With PBEsol, we obtain for manganese cluster (n = 4) on a bare RuO2(110) substrate (most stable three-dimensional or standing geometry) (remark: the slab's magnetism may be an artefact) a minimum intra-cluster Mn-Mn bond length of 2.30 Å, a min. distance to a surface oxygen atom of 1.78 Å, a cluster charge by Bader (QTAIM) partitioning of 2.63 e, a Hirshfeld-partitioned net spin moment on the supported cluster of 4.8 Bohr magnetons and an adhesion energy of the cluster to the support, without cluster relaxation energy (positive = attractive) of 10.79 eV.